Computed values

MoRu2 (#63) by r²SCAN => ρ_calc 11.63 g cm⁻³, ΔE vs. competing phases 79 meV per atom, crystal binding energy relative to isolated atoms 6.04 eV atom⁻¹, density of states at the Fermi level 0.95 per eV per atom
K2NaH2IO6·4H2O (P-1) by r²SCAN => ρ_calc 2.69 g cm⁻³, ΔE vs. competing phases -22 meV per atom, crystal binding energy relative to isolated atoms 3.47 eV atom⁻¹
NaCaP3O9 (P-1) by r2SCAN+rVV10 => B0 65 GPa
BeCuGaSe3 (#8), (51-2) surface plane by r2SCAN+rVV10 => surface energy 0.61 J/m^2
Fe2O9S2 (#12) by r2SCAN+U => formation energy per atom -1.57 eV atom⁻¹
SbTaZr (#139) by r²SCAN => modulus of elasticity in shear 47 GPa, modulus of elasticity in tension 128 GPa
La2O6PtZn (#14) by r²SCAN => modulus of elasticity in shear 55 GPa, modulus of elasticity in tension 148 GPa
GaNbZr (#194), (11-20) surface plane by r²SCAN => work function φ 4.33 eV
AsPdRh (#129) by r²SCAN => formation energy per atom -0.50 eV atom⁻¹
H3NiRb (#194) by r²SCAN => net spin moment 0.00 μB/atom
barium tin oxide (#148) by r²SCAN => B0 104 GPa [observed: BaSnO3 (cubic, Pm-3m): bulk modulus = 146 GPa (ceramic)]
IrSiY (#62) by r²SCAN => ρ_calc 9.56 g cm⁻³, ΔE vs. competing phases -23 meV per atom, crystal binding energy relative to isolated atoms 6.45 eV atom⁻¹, density of states at the Fermi level 0.33 per eV per atom
Sr2Cu2CoO2S2 (I4/mmm) by HSE06 => calculated band gap 2.64 eV
B2Ba3O12Ti3 (#189) by HSE06 => calculated band gap 3.73 eV
Al2Co3Fe (#164) by r²SCAN => formation energy per atom -0.41 eV atom⁻¹
HfI6V (#162) by r2SCAN+U => calculated band gap 2.02 eV